First-principles data

Compound & Space group & System & Functional & Remark & Result \\
\hline
KCuH2 (110) surface & #12 & 12.5 Å film & HISS & - & electron affinity 1.10 eV \\
BaSi4O9 & P-6c2 & Te substituting for Si (6-fold site), 1 in 8 & HSE06 & - & calculated widest gap near the Fermi level 4.917 eV; calculated gap between filled and empty levels 4.917 eV \\
Ag3Ga2AlSe6 & I-4 & - & SOGGA & doubtful: it includes the strain energy of another functional's geometry & formation energy -0.41 eV/atom \\
VNbO4 (001) surface & #13 & 10.0 Å film & MACE-MPA-0 (machine-learned potential) & - & surface energy 1.03 J/m2 \\